Calculated properties

Si1 Ta3 Te6 (Pnma) / r²SCAN+rVV10 / ΔH$_f$: -0.45 eV/atom
Co3 W1 (P-6m2) / r²SCAN / theoretical density: 12.21 g/cm^3 / decomposition energy (negative if stable): 305 meV per atom / energy of cohesion: 5.23 eV/atom / density of states at the Fermi level: 0.93 per eV per atom
Ba1 F5 Mn1 (P2$_1$2$_1$2$_1$) / r²SCAN+U (remark: the magnetic order is undecided) / largest atom-resolved magnetic moment: 3.27 μB / magnetization: 0.47 T / energy by which FM order is favored over the best competing order: 0.0 meV per magnetic atom
boron(III) chloride (BCl$_3$) (P6$_3$/m) / DD-RSH-CAM / calculated band gap E$_g$: 8.55 eV